monoclinic HfO2 [P21/c], Se on O's site, on the O site with 4 Hf neighbours at a mean 2.20 Å, net spin 0 μB at charge +4 and 1 μB at charge +3, in a metastable form at charge +3; HISS (remark: it has rearranged away from the named sites; one charge is never the lowest (negative U); an unsure charge correction; such values missed their lab check); spectral width of the emission at T = 0 K (e⁻ capture, initial q = +4): 0.60 eV